Task: estimate the TPSS result for Ca2Si2As2PBr3 in Cm (remark: doubtful: it includes the strain energy of another functional's geometry).
Answer: energy of mixing ΔE_mix (reference states: Ca2Si2As3Br3 and Ca2Si2P3Br3, both in space group Cm) -1.879 meV per atom